TiTcNiAl [F-43m] by PET-OMat-S (machine-learned potential) => volume 13.6 Å³/atom
HgCu2SiSe4 [Pmn21] by DFT-r2SCAN => volume 22.6 Å³/atom